First-principles data

With RPBE, we obtain for a single Mo adatom on Co(0001) with Bi in a quarter of its top layer (remark: the same calculation in r2SCAN+rVV10 missed its lab check on metal adatoms; the adatom is metastable, as it's lower once it enters or rearranges the surface; the added element's arrangement is assumed) an adsorption energy from the free atom (negative if bound) of -3.016 eV.